Computed values

Task: estimate the RPBE//rev-vdW-DF2 result for SiCl4 adsorbed on Si-terminated PtSi(011) (axes b < a < c) precovered with 3.8 CH3 per nm² (supercell area of 1.58 nm²) (remark: the same calculation in rev-vdW-DF2 missed its lab check on clean surfaces).
Answer: adsorbate binding energy (negative = attractive) 0.32 eV and adsorption energy difference from the bare surface (positive if weaker) 0.07 eV

Q: What does HSE06 on r2SCAN geometries give for an O atom (bonded to 3 In and 1 Zn; 2.45 Å from the defect) at an O vacancy with one H 2.1 Å away (charge -1; as H on metal; the missing O was bonded to 3 In and 1 Zn; the metals nearest to the vacant site are Zn at 1.7 Å, In at 1.7 Å, In at 2.1 Å, In at 2.6 Å and Zn at 3.6 Å) in amorphous In-Ga-Zn-O (In:Ga:Zn = 2:1:2) (remark: such values missed their lab check; a learned potential made the glass; it may ionize in a larger cell; metals trap two of the electrons, and in HSE06 such forms are almost never as stable as charge +1)?
A: The ¹⁷O quadrupole coupling C_Q (eQV_zz/h) is -2.47 MHz.

Task: estimate the HSE06 result for an O vacancy with 2 neighboring O replaced by 2 N, near the a-Al2O3/a-InGa3Zn2O8 interface (distance from interface 1 into the amorphous InGa3Zn2O8: 0.3 Å) (remark: one site in one model; involves a charge at which two N have bonded as N2 or its anion; the defect moves or rebonds away from this site; includes a wider rearrangement of the stack; an unsure charge correction; this method missed its lab check).
Answer: Fermi level above the amorphous InGa3Zn2O8 VBM at which charge states +6 and +3 have equal formation energy 2.03 eV

Task: estimate the LDA result for Li-Hf co-doped wurtzite GaN with 2.08% Li and 4.17% Hf on the cation sites (fully relaxed, one Ga45Hf2LiN48 SQS, lowest unconstrained polarization switching pathway found for 48 f.u.) (remark: not checked against measurements).
Answer: polarisation switching barrier 111.3 meV per formula unit

Task: estimate the r2SCAN result for the Mg–Zn complex (Mg_Ga–Zn_Ga) in GaN (lowest-energy configuration for each charge state) (remark: the pair may not be bound; its two charges lie on unlike sites or axes; not checked against measurements).
Answer: charge-state transition level (−/2−) referenced to the VBM 0.77 eV, pressure coefficient of the energy separation from the VBM up to the (-1/-2) level 5 meV/GPa and pressure coefficient of the (-1/-2) transition level relative to the conduction band, as depth below the CBM 30 meV/GPa

Task: estimate the HSE06 on r2SCAN geometries result for an O atom (bonded to 1 Ga and 2 Zn; 2.95 Å from the defect) at interstitial H (charge -1; as H on metal; nearest metals Ga at 1.5 Å, Ga at 3.3 Å, Zn at 3.3 Å, Ga at 3.3 Å and Ga at 3.4 Å) in amorphous gallium-zinc oxide (2:1 Ga:Zn) (remark: such values missed their lab check; a learned potential made the glass; usually not the lowest form at this charge; includes a lasting rearrangement of the glass).
Answer: ¹⁷O quadrupole coupling C_Q (eQV_zz/h) 4.57 MHz

Task: estimate the rev-vdW-DF2 result for the reaction Ru(CH3)Cp(CO)2* → Ru(cyclo[CCHCHCHCH])(CH3)(CO)2* + H* on Ru(0001) precovered with 7.5 NH per nm² (supercell area of 1.59 nm²) (remark: the layer has a lower arrangement that the search missed).
Answer: d_TS(C-H), breaking bond 1.48 angstrom, modulus of the imaginary harmonic frequency of the transition structure on a rigid slab 808 1/cm, net Bader charge on the adsorbate in the activated complex -1.21 e and change in forward activation energy on including zero-point energy -0.15 eV

Task: estimate the BEEF-vdW on rev-vdW-DF2 geometries result for an ordered monolayer of the amine C18H39N (R-NH2 → RNH2*, R = octadecyl) on clean rutile GeO2(110) slab (remark: this kind of calculation missed its lab check; sensitive to the slab's thickness; at one density or more, not every molecule is bonded to the surface).
Answer: packing density with the lowest energy per molecule among 2.8, 3.74 and 4.2 2.80 molecules/nm²

Q: What does r2SCAN ΔSCF on r2SCAN+rVV10 geometries give for a Si atom (bonded to H and 3 C) of intact adsorbed SiHMe3 on adsorbate-free Ge(100) with buckled Ge-Ge dimers in a p(2×2) arrangement (surface coverage 0.78 nm⁻²) (remark: its lab check passed, but had no case like this)?
A: The binding energy E_b of the silicon 2p3/2 level with respect to the vacuum level of the surface without adsorbates (calibrated to one measured line) is 105.58 eV.

Task: estimate the HSE06 result for wurtzite GaN with Be on 16.7% of the cation sites and Ge on 16.7% of the cation sites (stress-free, one quasi-random Ga32Be8Ge8N48 cell, single domain) (remark: not checked against measurements).
Answer: piezoelectric coefficient e33 0.60 C/m2, piezoelectric coefficient e31 -0.28 C/m2, piezoelectric coefficient e15 -0.19 C/m2 and effective e31 of a clamped film -0.42 C/m2

Q: What does LAK on r2SCAN geometries give for an O atom (bonded to 3 In and 1 Zn at 1.92 to 2.22 Å) in amorphous indium-zinc oxide (5:1 In:Zn) (melt-quench model no. 4, without defects) (remark: such values missed their lab check; a learned potential made the glass)?
A: The ¹⁷O quadrupole coupling C_Q (eQV_zz/h) is -1.92 MHz.

Q: What does optB88-vdW on rev-vdW-DF2 geometries give for an ordered monolayer of the amine C6H7N (R-NH2 → RNH2*, R = phenyl) on bare wurtzite ZnO(10-10) (coverage 2.98 molecules nm⁻², 1 per surface cell) (remark: not checked against measurements)?
A: The grafting energy per molecule from the vapour onto the ungrafted surface (favourable when negative) is -1.85 eV.

Task: estimate the LAK on r2SCAN geometries result for a Zn atom (neighbours O at 1.89, 1.92, 1.99 and 2.03 Å; nearest metal Zn at 2.68 Å; 2.38 Å from the defect) at interstitial H (charge +1; as a hydroxyl; nearest metals Zn at 2.4 Å, Zn at 2.4 Å, Zn at 2.5 Å, Zn at 2.6 Å and In at 2.6 Å) in amorphous indium-zinc oxide (1:2 In:Zn) (remark: such values missed their lab check; a learned potential made the glass).
Answer: ⁶⁷Zn NMR quadrupolar coupling parameter C_Q -21.8 MHz and asymmetry η_Q of the quadrupole coupling tensor 0.79

Q: What does r2SCAN on r2SCAN+rVV10 geometries give for an N atom (in a molecule with no bond to the surface; bonded to 2 C and Zr; one of 4 alike) of intact adsorbed Zr(NEtMe)4 on α-cristobalite SiO2(101) with 4.9 single silanols per nm² (coverage 0.61 per nm²) (remark: at best metastable, as a reacted form is lower)?
A: The ground-state QTAIM charge of N is -1.32 e, the Bader charge on core-ionised N, counting the hole's positive charge is -1.22 e, the Bader electrons gained by the adsorbate upon core-hole creation (overestimates the charge transfer) is 0.07 and the range (max − min) of N 1s shifts over like atoms in the initial-state approximation is 0.36 eV.

Task: estimate the TASK on r2SCAN geometries result for In2O3 (Ia-3) doped with hafnium to 4.8×10²⁰ cm⁻³ (1.56% of the indium sites) (dopants: neutral and periodic, site neighbors: 6 O, lattice: undoped r2SCAN, site symmetry: 2, SOC: off) (remark: not checked against measurements; another form is close in energy, and other methods may prefer it).
Answer: VBM energy of the doped crystal relative to the pristine VBM, after alignment at the host cores -0.023 eV, Bloch character retained by the valence band edge 96 %, Hf contribution to the valence band maximum 0.0 %, energy shift of the bottom of the conduction band on doping, with the cores of the host atoms lined up -0.002 eV, Bloch spectral weight of the CB edge 99 % and hafnium character of the conduction band edge 0.4 %

Q: What does r2SCAN give for a Ga atom (bonded to 4 O; 3.67 Å from the defect) at interstitial H (charge +1; as a hydroxyl; nearest metals In at 2.5 Å, Zn at 2.5 Å, Zn at 2.5 Å, Ga at 2.8 Å and Zn at 3.1 Å) in a-InGaZnO4 (remark: such values missed their lab check; a learned potential made the glass)?
A: The ⁷¹Ga quadrupole coupling constant (C_Q) is 26.0 MHz and the asymmetry η_Q of the quadrupole coupling tensor is 0.55.